Calculated properties

| formula | space group | system | functional | result |
|---|---|---|---|---|
| UOs2Si2 | I4/mmm | - | DFT (PBEsol) | bulk modulus K 213 GPa |
| Zr2InN(0001) surface | P6_3/mmc | slab: large | RPBE | energy of hydrogen adsorption with the revised Perdew–Burke–Ernzerhof (RPBE) functional -1.28 eV |